1. CuZr (Pm3̄m): rev-vdW-DF2 electronic density of states near the Fermi level (within about 0.2 eV) 1.334 states/eV per atom, mean Fermi velocity ⟨vF⟩ 3.154 10⁵ m/s
2. Sr₅Ag (P4/mmm), -2% biaxial strain parallel to (100): r2SCAN+SOC electronic density of states near the Fermi level (within about 0.2 eV) 1.000 states/eV per atom
3. Mo₅V₃ (Cmmm), same cell size and shape as Mo₅Cr₃: TASK electronic density of states near the Fermi level (within about 0.2 eV) 0.442 states/eV per atom
4. Ta2Co2SiGe (Pm), on the lattice of Ta2Pt2SiGe: r2SCAN+rVV10 electronic density of states near the Fermi level (within about 0.2 eV) 0.756 states/eV per atom
5. SnHfMoS₆ (P3m1): HISS electronic density of states near the Fermi level (within about 0.2 eV) 0.150 states/eV per atom
6. Sc3AsSeS (Imm2), -0.5% biaxial strain in the (001) plane: r2SCAN electronic density of states near the Fermi level (within about 0.2 eV) 0.448 states/eV per atom, energy relative to the unstrained structure 0.557 meV per atom, mean biaxial stress (tension positive) -0.968 GPa
7. TiRh (P4/mmm), +1% biaxial strain parallel to (001): HSEsol electronic density of states near the Fermi level (within about 0.2 eV) 0.780 states/eV per atom, mean Fermi velocity ⟨vF⟩ 5.320 10⁵ m/s
8. Ni₃P₂ (P4̄m2), +2% uniaxial strain parallel to [100]: optB88-vdW electronic density of states near the Fermi level (within about 0.2 eV) 0.748 states/eV per atom
9. Ti₃Co₃Ge₂Si (P6̄2m), -3% uniaxial strain parallel to [112̄0]: PBEsol electronic density of states near the Fermi level (within about 0.2 eV) 0.752 states/eV per atom, highest spin moment of any atom 0.000 μB, energy relative to the unstrained structure 8.539 meV per atom, tension-positive uniaxial stress -7.283 GPa
10. Zn₃N₂ (Fmmm): r2SCAN+D4 electronic density of states near the Fermi level (within about 0.2 eV) 0.061 states/eV per atom
11. V₃S₄Se₂ (P3m1): optB86b-vdW electronic density of states near the Fermi level (within about 0.2 eV) 0.477 states/eV per atom, degree of spin polarisation around EF -36.07 %, highest spin moment of any atom 0.848 μB
12. Al₃Te₂ (R3̄m): r2SCAN electronic density of states near the Fermi level (within about 0.2 eV) 0.288 states/eV per atom, isotropic shear modulus μ (Hill approximation) 29.43 GPa, Young's modulus E in the Hill approximation 74.15 GPa, c11 84.07 GPa, c12 24.53 GPa, c13 38.71 GPa
13. Mg2Fe2Ge2N (C2/m), +1% biaxial strain in the (010) plane: r2SCAN electronic density of states near the Fermi level (within about 0.2 eV) 0.515 states/eV per atom, energy relative to the unstrained structure 1.049 meV per atom, mean biaxial stress (tension positive) 1.115 GPa
14. HfN (P6₃/mmc), -2.25% uniaxial strain parallel to [0001]: LDA electronic density of states near the Fermi level (within about 0.2 eV) 0.240 states/eV per atom
15. anti-rutile Ti₂N, -4.5% strain along [001], no Poisson relaxation: vdW-DF-cx electronic density of states near the Fermi level (within about 0.2 eV) 0.464 states/eV per atom
16. MnFe₃PtNi₃ (P4̄m2): PBEsol electronic density of states near the Fermi level (within about 0.2 eV) 0.925 states/eV per atom, degree of spin polarisation around EF 19.34 %, highest spin moment of any atom 2.653 μB
17. SrNi₂Ga₅ (Immm): PBEsol electronic density of states near the Fermi level (within about 0.2 eV) 0.304 states/eV per atom, isotropic shear modulus μ (Hill approximation) 50.14 GPa, Young's modulus E in the Hill approximation 125.0 GPa, polycrystalline Poisson's ratio ν (Hill average) 0.246, longitudinal wave velocity of the polycrystalline aggregate 4.669 km/s, isotropic aggregate VS 2.709 km/s
18. Al₃Y₃AgCuZn (P6̄): PBEsol electronic density of states near the Fermi level (within about 0.2 eV) 0.532 states/eV per atom
19. PbSi₈C (R3m): r2SCAN+SOC (remark: doubtful) electronic density of states near the Fermi level (within about 0.2 eV) 0.110 states/eV per atom
20. TiNbMo₃Al₃ (Pmm2): r2SCAN electronic density of states near the Fermi level (within about 0.2 eV) 0.625 states/eV per atom
21. WTiSiC₃ (P3m1): WC electronic density of states near the Fermi level (within about 0.2 eV) 0.380 states/eV per atom
22. MgZr₄N₅ (Immm), -1.5% biaxial strain parallel to (001): PBEsol electronic density of states near the Fermi level (within about 0.2 eV) 0.238 states/eV per atom, energy relative to the unstrained structure 8.738 meV per atom, mean biaxial stress (tension positive) -8.249 GPa
23. PdNi₃Au₃In₃ (P3m1), -2.4% biaxial strain parallel to (0001): WC electronic density of states near the Fermi level (within about 0.2 eV) 0.509 states/eV per atom
24. ZrAu₈ (I4/mmm): TM electronic density of states near the Fermi level (within about 0.2 eV) 0.544 states/eV per atom